At the ωB97X-D3(BJ) level, the ligand redistribution Ir(CH2CHCH2)(CO)3(g) + Al(CH3)3(g) → Ir(CH3)(CO)3(g) + Al(CH2CHCH2)(CH3)2(g) shows an entropy change of the reaction at 298 K and 1 bar of 21.8 J/(mol K).
At the LAK on r2SCAN geometries level, an H atom (of a hydroxyl; nearest O at 0.985 and 1.96 Å; its O has Ga at 1.88 Å (which has 4 O), Zn at 2.03 Å (4 O)) at interstitial H (charge -1; as a hydroxyl; nearest metals Zn at 2.2 Å, Zn at 2.4 Å, Ga at 2.4 Å, Zn at 2.7 Å and Zn at 2.8 Å) in amorphous In-Ga-Zn oxide (In:Ga:Zn = 1:3:6) (remark: such values missed their lab check, which had only other elements; a learned potential made the glass; metals trap two of the electrons, and in HSE06 such forms are almost never as stable as charge +1; includes a lasting rearrangement of the glass) shows an electric quadrupole coupling constant C_Q of the ²H nucleus of 0.233 MHz and an asymmetry parameter of the nuclear quadrupole interaction of 0.01.
According to r2SCAN+rVV10, one Ar atom in a-SiO_x with x = 1.5 (simulation cell: Si44O66) (at one cell's bottleneck, in a ring of 10 Si and 9 O atoms, centred 2.53 Å from the nearest atom of the undisturbed glass, closest contact Ar to O 2.73 Å) (remark: the glass is a bond-switching model) has a length of the diffusive jump over the energy barrier of 5.1 angstrom, a largest net host-atom displacement for the hop across the barrier of 0.2 angstrom, a diffusion barrier of that individual hop from its less stable site, with coarser settings of 0.24 eV and a saddle-point energy of that single hop relative to its lower-energy endpoint (lower-precision settings) of 0.47 eV.
At the RPBE//r2SCAN+rVV10 level, the etch step *NbCl3 + *Cl → NbCl4(g) (the Nb is an adatom, and takes Cl from the terrace) on Nb(110) with its terrace covered by 3.3 Cl per nm² (1.23 nm² slab cell) (remark: not checked against measurements; a higher saddle may lie on the way; the saddle may be that of another motion) shows an Ea of 0.33 eV and a reverse activation barrier relative to the adsorbed products of 0.14 eV.